Simulation summary

With optB88-vdW//rev-vdW-DF2, we obtain for the reaction Ru(CH2CHCHCH2)(PhEt)* → Ru(CH2CHCHCH)(PhEt)* + H* on Ru(0001) precovered with 1.3 PhEt per nm² (1.59 nm² cell, PhEt: ethylbenzene) (remark: the same calculation in rev-vdW-DF2 missed its lab check on clean surfaces' barriers) an activation barrier from the adsorbed reactant of 0.54 eV, an energy of the transition state relative to the gas-phase reactant of -2.11 eV and an energy of the transition state less that on the clean surface, both relative to the gas of 0.49 eV. Calculations on PPd5Tl in P4/mmm, #123 (r2SCAN-relaxed structure) with r2SCAN+SOC yield a ballistic conductance per area (across the (001) plane) of 0.283 ×10¹⁵ S/m², a ballistic conductance per area (across the (100) plane) of 0.192 ×10¹⁵ S/m², a ballistic conductance per area (across the (110) plane) of 0.207 ×10¹⁵ S/m², a ballistic conductance per area (across the (101) plane) of 0.220 ×10¹⁵ S/m² and a ballistic conductance per area (across the (111) plane) of 0.218 ×10¹⁵ S/m².